| formula | symmetry | functional | remark | ΔH_mix relative to TiIrSi (Pnma) and TiIrGe (Pnma) [meV per atom] |
|---|---|---|---|---|
| Ir4Ti4SiGe3 | Pm, No. 6 | r2SCAN+D3(BJ) | doubtful: it includes the strain energy of another functional's geometry | -2.061 |
| Ir2Ti2SiGe | Pmn21, No. 31 | BEEF-vdW | doubtful: it includes the strain energy of another functional's geometry | 3.354 |